Calculated properties

According to r2SCAN+rVV10, Al₄As₂Se₃ [Fdd2] has an E_form of -0.82 eV atom⁻¹. At the r2SCAN+rVV10 level, MoSbO5 [C2/c] shows a density ρ of 5.64 g cm⁻³, an energy relative to competing phases of 47 meV per atom and an energy of cohesion of 5.11 eV atom⁻¹. At the r2SCAN level, NiRuW [Ama2] shows a mean atomic volume of 13.3 Å³ per atom. At the r2SCAN level, Ga₄O₁₅Si₅ [C2] (non-spin-polarized) shows an E_form of -2.58 eV atom⁻¹. At the r2SCAN level, a (210)-oriented surface of MoV [Fd3̄m] shows a surface energy γ of 3.19 J/m2. According to r2SCAN, MnN₄PrZn₃ [P1] (remark: 4f levels left out) has a calculated energy band gap of 0.51 eV. According to r2SCAN, GeHgLiNa [Pnma] has a density ρ of 6.00 g cm⁻³, an energy relative to competing phases of 37 meV per atom, an energy of cohesion of 2.01 eV atom⁻¹ and an electronic density of states at the Fermi level N(E_F) of 0.08 per eV per atom. According to r2SCAN, a (010)-oriented surface of Cu₈O₁₁ [Fdd2] has a WF of 5.79 eV.